| formula | symmetry | functional | result |
|---|---|---|---|
| Hf4SiC2As | P-6m2, no. 187 | DFT-r2SCAN | Fermi-level DOS projected onto Hf 5d orbitals (per eV per Hf atom) 0.50; Fermi-level DOS projected onto Si 3p orbitals (per eV per Si atom) 0.11; Fermi-level DOS projected onto C 2p orbitals (per eV per C atom) 0.041; Fermi-level DOS projected onto As 4s orbitals (per eV per As atom) 0.005; Fermi-level DOS projected onto As 4p orbitals (per eV per As atom) 0.21 |
| K3CeU3S8 | R-3m, no. 166 | r2SCAN+rVV10 | Fermi-level DOS projected onto Ce 5d orbitals (per eV per Ce atom) 0.11; Fermi-level DOS projected onto Ce 4f orbitals (per eV per Ce atom) 0.45; Fermi-level DOS projected onto U 6d orbitals (per eV per U atom) 0.13; Fermi-level DOS projected onto U 5f orbitals (per eV per U atom) 1.08; Fermi-level DOS projected onto S 3p orbitals (per eV per S atom) 0.056 |
| Ca4Mg3In2 | P-3m1, no. 164 | DFT-r2SCAN | Fermi-level DOS projected onto Ca 3d orbitals (per eV per Ca atom) 0.58; Fermi-level DOS projected onto In 5s orbitals (per eV per In atom) 0.027; Fermi-level DOS projected onto In 5p orbitals (per eV per In atom) 0.85 |
| Eu2Fe2Ge2C | C2/m, no. 12 | DFT-r2SCAN | Fermi-level DOS projected onto Eu 5d orbitals (per eV per Eu atom) 0.31; Fermi-level DOS projected onto Eu 4f orbitals (per eV per Eu atom) 1.15; Fermi-level DOS projected onto Fe 3d orbitals (per eV per Fe atom) 0.82; Fermi-level DOS projected onto Ge 4s orbitals (per eV per Ge atom) 0.021; Fermi-level DOS projected onto Ge 4p orbitals (per eV per Ge atom) 0.21; Fermi-level DOS projected onto C 2p orbitals (per eV per C atom) 0.13 |
| Ti4Ta3Nb4 | C2/m, no. 12 | DFT-r2SCAN | Fermi-level DOS projected onto Ti 3d orbitals (per eV per Ti atom) 1.32; Fermi-level DOS projected onto Ta 5d orbitals (per eV per Ta atom) 0.94; Fermi-level DOS projected onto Nb 4d orbitals (per eV per Nb atom) 1.15 |
| LaIrZn2Al | Imm2, no. 44 | DFT-r2SCAN | Fermi-level DOS projected onto La 5d orbitals (per eV per La atom) 0.71; Fermi-level DOS projected onto La 4f orbitals (per eV per La atom) 0.099; Fermi-level DOS projected onto Ir 5d orbitals (per eV per Ir atom) 0.44; Fermi-level DOS projected onto Zn 3d orbitals (per eV per Zn atom) 0.012; Fermi-level DOS projected onto Al 3p orbitals (per eV per Al atom) 0.52 |
| La3Au2Sn4 | C2/m, no. 12 | DFT-r2SCAN | Fermi-level DOS projected onto La 5d orbitals (per eV per La atom) 1.18; Fermi-level DOS projected onto La 4f orbitals (per eV per La atom) 0.088; Fermi-level DOS projected onto Au 5d orbitals (per eV per Au atom) 0.087; Fermi-level DOS projected onto Sn 5s orbitals (per eV per Sn atom) 0.026; Fermi-level DOS projected onto Sn 5p orbitals (per eV per Sn atom) 0.22 |
| CaZnF5 | C2/c, no. 15 | DFT-r2SCAN | Fermi-level DOS projected onto Ca 3d orbitals (per eV per Ca atom) 0.026; Fermi-level DOS projected onto Zn 3d orbitals (per eV per Zn atom) 0.44; Fermi-level DOS projected onto F 2p orbitals (per eV per F atom) 0.23 |
| Ni2N | P4/mmm | DFT-r2SCAN | Fermi-level DOS projected onto Ni 3d orbitals (per eV per Ni atom) 0.71; Fermi-level DOS projected onto N 2p orbitals (per eV per N atom) 0.47 |
| LaPtSnSi | P21/m, no. 11 | DFT-r2SCAN | Fermi-level DOS projected onto La 5d orbitals (per eV per La atom) 0.48; Fermi-level DOS projected onto La 4f orbitals (per eV per La atom) 0.10; Fermi-level DOS projected onto Pt 5d orbitals (per eV per Pt atom) 0.15; Fermi-level DOS projected onto Sn 5s orbitals (per eV per Sn atom) 0.029; Fermi-level DOS projected onto Sn 5p orbitals (per eV per Sn atom) 0.30; Fermi-level DOS projected onto Si 3p orbitals (per eV per Si atom) 0.20 |
| Mg17PdAl11 | Cm, no. 8 | DFT-r2SCAN | Fermi-level DOS projected onto Pd 4d orbitals (per eV per Pd atom) 0.16; Fermi-level DOS projected onto Al 3p orbitals (per eV per Al atom) 0.32 |
| Sb3Te2S2 | C2/m | r2SCAN+rVV10 | Fermi-level DOS projected onto Sb 5s orbitals (per eV per Sb atom) 0.013; Fermi-level DOS projected onto Sb 5p orbitals (per eV per Sb atom) 0.37; Fermi-level DOS projected onto Te 5s orbitals (per eV per Te atom) 0.026; Fermi-level DOS projected onto Te 5p orbitals (per eV per Te atom) 0.094; Fermi-level DOS projected onto S 3p orbitals (per eV per S atom) 0.092 |
| YRe4B4 | P42/nmc | DFT-r2SCAN | Fermi-level DOS projected onto Y 4d orbitals (per eV per Y atom) 0.64; Fermi-level DOS projected onto Re 5d orbitals (per eV per Re atom) 0.99; Fermi-level DOS projected onto B 2p orbitals (per eV per B atom) 0.15 |
| VWP2 | Pmc21, no. 26 | DFT-r2SCAN | Fermi-level DOS projected onto V 3d orbitals (per eV per V atom) 1.00; Fermi-level DOS projected onto W 5d orbitals (per eV per W atom) 0.65; Fermi-level DOS projected onto P 3p orbitals (per eV per P atom) 0.086 |
| HfNb4Mn5 | P4/mmm, no. 123 | DFT-r2SCAN | Fermi-level DOS projected onto Hf 5d orbitals (per eV per Hf atom) 0.16; Fermi-level DOS projected onto Nb 4d orbitals (per eV per Nb atom) 0.15; Fermi-level DOS projected onto Mn 3d orbitals (per eV per Mn atom) 0.35 |
| Mo5NiRh6 | Immm, no. 71 | DFT-r2SCAN | Fermi-level DOS projected onto Mo 4d orbitals (per eV per Mo atom) 0.71; Fermi-level DOS projected onto Ni 3d orbitals (per eV per Ni atom) 0.84; Fermi-level DOS projected onto Rh 4d orbitals (per eV per Rh atom) 0.44 |